First-principles data

compound  space group  case  method  remark  result
Rb2MnI6  Fm-3m  on the lattice of K2MnI6  DFT-PBEsol  -  calculated bandgap energy 0.0 eV
Ru$_{2}$FeNb$_{3}$Ti$_{6}$  Cmmm, #65  -3% uniaxial strain along [100]  MACE-MPA-0 (machine-learned potential)  -  volume 16 Å³ per atom
CaF2-type iron disilicide  -  +1.5% biaxial strain in the (111) plane  MACE-MPA-0 (machine-learned potential)  -  ΔE vs. the undeformed cell 3.802 meV atom⁻¹; mean in-plane stress σ$_{∥}$ (positive = tensile) 3.142 GPa
VTiN$_{2}$  R$\bar{3}$m, #166  -2.25% biaxial strain in the (0001) plane  DFT (r2SCAN)  -  lattice strain perpendicular to the (0001) planes 1.850 %
ordered HgSe$_{0.5}$Te$_{0.5}$  P$\bar{4}$m2, #115  -  SCAN+rVV10  doubtful: it includes the strain energy of another functional's geometry  energy relative to the I$\bar{4}$2m ordering 4.258 meV atom⁻¹
carbon dioxide  P4$_{2}$/mnm, #136  started as P42/mnm  RPA@r2SCAN  -  formation energy per atom -1.4 eV per atom
Ni$_{2}$Co$_{3}$Pd$_{2}$  R3m, #160  -3% biaxial strain in the (11-20) plane  EAM (force field)  -  volume 12 Å³ per atom
AgNiPt$_{4}$  P4/mmm, #123  spins ferromagnetic  DFT (r2SCAN)  -  volume 15 Å³ per atom
C$_{2}$N$_{2}$S$_{3}$  Pnma, #62  -  DFT (LDA)  -  calculated bandgap energy 2.3 eV
Co$_{6}$NiGe  P$\bar{6}$m2, #187  -  DFT (r2SCAN)  -  magnetic moment 1.4 μ_B/atom
Pd$_{3}$PtY$_{2}$  R$\bar{3}$m, #166  -  rSCAN  doubtful: it includes the strain energy of another functional's geometry  formation energy per atom -0.9 eV per atom
Cu2HfSSe2  C2/m  +2.4% uniaxial strain along [010], other dimensions held  MACE-MPA-0 (machine-learned potential)  -  ΔE vs. the undeformed cell 3.516 meV atom⁻¹; uniaxial stress (+ tensile, − compressive) 2.224 GPa
NiPt  R$\bar{3}$m, #166  spins alternating (11-20) planes  DFT (r2SCAN)  doubtful: it includes the strain energy of another functional's geometry  total energy relative to the FM-initialised calculation 132.2 meV per Ni atom
C6H11NO5  P1  -  r2SCAN+D3(BJ)  -  formation energy per atom -0.6 eV per atom
Rh$_{2}$La$_{2}$SiGeN$_{2}$  Imma, #74  at 5 GPa  DFT (r2SCAN)  -  cell parameter a 5.595 Å; unit-cell edge length b 5.607 Å; c-axis lattice parameter 16.68 Å; calculated density 7.774 g/cc; average nearest-neighbor distance ⟨d$_{NN}$⟩ 2.087 Å; minimum first-shell coordination distance d$_{min}$ of Si 1.756 Å
Bi$_{2}$OS$_{2}$  P4/nmm, #129  -  DFT (r2SCAN)  -  m$_{e}$* 0.21 m₀